r²SCAN+rVV10 gives SiMe3(NMe2) adsorbed on bare α-Al2O3(0001) (not dissociated, surface concentration 0.73E14 cm-2) a distortion energy of the surface on adsorption of 0.45 eV, an adsorbate deformation energy of 0.23 eV, an adsorbate-surface interaction energy E_int at the adsorbed geometry of -3.04 eV and a change in nonlocal dispersion energy on adsorption of -0.53 eV.